a free-standing (111) film of 6 cation layers cut from polar orthorhombic (Pca21) Hf0.5Zr0.5O2, polar axis c, Hf and Zr in alternate planes, with 1 × (OH⁻ added on the positive face and H⁺ added on the negative face), doped with 1 Si for Hf per 45 Å² cell, dopants in the outermost cation layer at the polarization's positive face
functional: one-shot HSE06 on r²SCAN+rVV10 orbitals and geometries
remark: the same calculation in r2SCAN+rVV10 missed its lab check
segregation energy from the film's middle (negative if favorable): -1.433 eV per Si